Simulation summary

Compound  Symmetry  System  Method  DOS within ~0.4 eV of E_F [states/eV per atom]
ordered Hf₀.₅Zr₀.₅Mo₂  F-43m  titanium incorporated on the hafnium sublattice, 1 in 4  PBE  0.643